## isolated system of one neutral technetium atom and one neutral rhenium atom, classical trajectories on the repulsive branch of the lowest potential curve found, at the stated c.m. energy
scalar-relativistic ωB97M-V results
remark: not checked against measurements
diffusion cross section at 100 eV: 4.70 Å²
diffusion cross section at 300 eV: 3.22 Å²
diffusion cross section at 1000 eV: 1.94 Å²
diffusion cross section at 3000 eV: 1.09 Å²

## isolated system of one neutral lanthanum atom and one neutral lead atom, classical trajectories on the repulsive branch of the lowest potential curve found, at the stated c.m. energy
scalar-relativistic Hartree-Fock results
remark: not checked against measurements
diffusion cross section at 100 eV: 6.64 Å²
diffusion cross section at 300 eV: 4.18 Å²
diffusion cross section at 1000 eV: 2.39 Å²
diffusion cross section at 3000 eV: 1.33 Å²